First-principles data

Compound & Symmetry & Theory & m$_e$* along c [m_0] & Electron effective mass along b [m_0] & a-axis electron effective mass [m_0] \\
\hline
RbKPb2F6 & Amm2 & DFT (r2SCAN) & 0.54 & 0.58 & 1.2 \\